Simulation summary

Within DFT-r2SCAN, zirconium monosulfide (space group P4/nmm) is found to have a cell parameter a of 3.590 Å, a lattice parameter c of 5.587 Å, a ρ of 5.688 g cm⁻³, an average nearest-neighbour interatomic distance of 2.622 Å and an avg. distance from S to its 6 NNs of 2.679 Å. In experiments on it, a = 3.55, c = 6.31 Å (tetragonal).

Within DFT-HSE06, a neutral vacant oxygen site (Vac$_\text{O}$) in aluminium monoxycarbide (space group P$\bar{4}$m2) (cell size N$_{atoms}$ = 32) is found to have a computed largest E$_g$ near the Fermi energy of 1.774 eV and a computed HOMO-LUMO gap of 1.774 eV.